First-principles data

RPA@r2SCAN predicts that NbSnS4 [P2/m] (remark: doubtful: the cell and its end members may not have kept one structure) has an energy of mixing from SnS2 and NbS2 in the P-3m1 structure of 85.11 meV/atom.